DFT results

Ca2Cu3Zn in Fmmm, La substituting for Ca (next to 10 Cu and 2 Zn), 1 in 12 / r2SCAN+D3(BJ)-ATM / near-Fermi-level density of states (DOS, window half-width ≈ 0.4 eV): 0.477 states/eV per atom
WTi2C2Si in P3m1, neutral Si-on-W antisite (3-fold site), 48-atom cell / DFT-HSE06 / near-Fermi-level density of states (DOS, window half-width ≈ 0.4 eV): 0.280 states/eV per atom
Cu7P in Fm-3m, neutral Cu-on-P antisite, 32-atom cell / DFT-HSE06 / near-Fermi-level density of states (DOS, window half-width ≈ 0.4 eV): 0.207 states/eV per atom
hexagonal MoTaS4 in P-6m2, hexagonal / rev-vdW-DF2 / near-Fermi-level density of states (DOS, window half-width ≈ 0.4 eV): 0.349 states/eV per atom
hexagonal La2PdSi3 in P6/mmm, hexagonal, neutral Pd vacancy defect, 24-atom cell / DFT-r2SCAN / near-Fermi-level density of states (DOS, window half-width ≈ 0.4 eV): 0.436 states/eV per atom
Bi2Te3-type indium sesquitelluride in R-3m, rhombohedral, In-site Mg, 1 in 14 / rVV10 / near-Fermi-level density of states (DOS, window half-width ≈ 0.4 eV): 0.431 states/eV per atom
monoclinic Mn4PdPtNi6 in C2/m, monoclinic / DFT-r2SCAN / near-Fermi-level density of states (DOS, window half-width ≈ 0.4 eV): 0.683 states/eV per atom / spin polarization near the Fermi level: -20.57 % / max. atomic spin moment ms: 3.782 μB / excess enthalpy over a mechanical mixture of Cmmm Mn2PtNi3 and Cmmm Mn2PdNi3: -2.364 meV atom⁻¹
hexagonal SrCaPt8B2 in P6/mmm, hexagonal, B-site C, 25% C / HLE17 / near-Fermi-level density of states (DOS, window half-width ≈ 0.4 eV): 0.353 states/eV per atom
permingeatite (Cu3SbSe4), Sb-site Te, 1 in 4 / DFT-PBEsol / near-Fermi-level density of states (DOS, window half-width ≈ 0.4 eV): 0.411 states/eV per atom
tetragonal Sr2CoO2Cl2 in I4/mmm, tetragonal / DFT-HSE06 / near-Fermi-level density of states (DOS, window half-width ≈ 0.4 eV): 0.000 states/eV per atom / max. atomic spin moment ms: 2.643 μB
TiW2Al5 in P4/mmm, neutral Al-on-W antisite (next to 12 Al), 32-atom cell / DFT (LDA) / near-Fermi-level density of states (DOS, window half-width ≈ 0.4 eV): 0.547 states/eV per atom
triclinic TaMo3Se7Te in P1, triclinic, Se-site As (site 1 of 7), 1 in 14 / r2SCAN+D3(BJ) / near-Fermi-level density of states (DOS, window half-width ≈ 0.4 eV): 0.439 states/eV per atom
Zr4PN2 in Cmcm / MS-PBEl / near-Fermi-level density of states (DOS, window half-width ≈ 0.4 eV): 0.443 states/eV per atom
trigonal Ca3In4Ge2 in P31m, trigonal, neutral In vacancy defect (9-fold site), 27-atom cell / DFT-r2SCAN / near-Fermi-level density of states (DOS, window half-width ≈ 0.4 eV): 0.321 states/eV per atom
monoclinic ordered Ba0.125Ca0.875Pb2 in Pm, monoclinic / DFT-PBEsol / near-Fermi-level density of states (DOS, window half-width ≈ 0.4 eV): 0.482 states/eV per atom
Ir6Zn5Ge in Cmmm / HSEsol / near-Fermi-level density of states (DOS, window half-width ≈ 0.4 eV): 0.248 states/eV per atom
triclinic Sr3Pt4Ga7 in P-1, triclinic, neutral Pt vacancy defect (5-fold site), 28-atom cell / DFT-HSE06 / near-Fermi-level density of states (DOS, window half-width ≈ 0.4 eV): 0.355 states/eV per atom
Sc2Pt3CuSi4 in P-4m2, Ag substituting for Pt (12-fold site), 1 in 12 / DFT-r2SCAN / near-Fermi-level density of states (DOS, window half-width ≈ 0.4 eV): 0.401 states/eV per atom
tetragonal PdNiZn5 in P4/mmm, tetragonal, Ni-site Pt, 1 in 4 / DFT-PBEsol / near-Fermi-level density of states (DOS, window half-width ≈ 0.4 eV): 0.332 states/eV per atom
cubic VRh3 in Pm-3m, cubic, vanadium-site Ti, 25% Ti / vdW-DF3-opt1 / near-Fermi-level density of states (DOS, window half-width ≈ 0.4 eV): 0.730 states/eV per atom
monoclinic Ge5Se6 in C2/m, monoclinic / DFT-r2SCAN / near-Fermi-level density of states (DOS, window half-width ≈ 0.4 eV): 0.382 states/eV per atom
CuAl2-type iron digermanide, Fe-site In, 1 in 8 / DFT-HSE06 / near-Fermi-level density of states (DOS, window half-width ≈ 0.4 eV): 0.288 states/eV per atom / spin polarization near the Fermi level: 12.56 % / total spin magnetic moment of the cell: 15.34 μB / max. atomic spin moment ms: 2.897 μB
monoclinic Ir3Ni7 in C2/m, monoclinic, neutral Ni vacancy defect (site 2 of 4), 30-atom cell / mBEEF / near-Fermi-level density of states (DOS, window half-width ≈ 0.4 eV): 1.525 states/eV per atom
Y2NiZn7 in P-4m2, neutral Ni-on-Zn antisite (site 5 of 5), 30-atom cell / DFT-r2SCAN / near-Fermi-level density of states (DOS, window half-width ≈ 0.4 eV): 0.550 states/eV per atom
CdAg5Al10 in Cm, far pair / SCAN+rVV10 / near-Fermi-level density of states (DOS, window half-width ≈ 0.4 eV): 0.331 states/eV per atom
trigonal cuprous hexafluoroantimonate in P-31c, trigonal, Cu-site Ni, 1 in 6 / DFT-PBEsol / near-Fermi-level density of states (DOS, window half-width ≈ 0.4 eV): 0.234 states/eV per atom / spin polarization near the Fermi level: -28.40 % / total spin magnetic moment of the cell: 1.849 μB / max. atomic spin moment ms: 1.543 μB
delta′-niobium(III) nitride in P63/mmc, hexagonal, N-site H, 1 in 18 / DFT (LDA) / near-Fermi-level density of states (DOS, window half-width ≈ 0.4 eV): 0.308 states/eV per atom
tetragonal AuCu2 in I4/mmm, tetragonal, Au-site Ag, 20% Ag / DFT-PBEsol / near-Fermi-level density of states (DOS, window half-width ≈ 0.4 eV): 0.288 states/eV per atom
hexagonal Ta2NbWS8 in P-6m2, hexagonal, neutral S vacancy defect (site 3 of 4), 36-atom cell / r2SCAN+D3(BJ) / near-Fermi-level density of states (DOS, window half-width ≈ 0.4 eV): 0.436 states/eV per atom
tetragonal V4Cr3Ir in P4/mmm, tetragonal, vanadium-site Zr, 1 in 16 / DFT-r2SCAN / near-Fermi-level density of states (DOS, window half-width ≈ 0.4 eV): 0.600 states/eV per atom
orthorhombic Ta2VRu5 in Pbam, orthorhombic / revTPSS / near-Fermi-level density of states (DOS, window half-width ≈ 0.4 eV): 0.546 states/eV per atom
tetragonal La2Ir4CuAs3 in P-4m2, tetragonal, neutral As vacancy defect (4-fold site), 40-atom cell / DFT-PBEsol / near-Fermi-level density of states (DOS, window half-width ≈ 0.4 eV): 0.504 states/eV per atom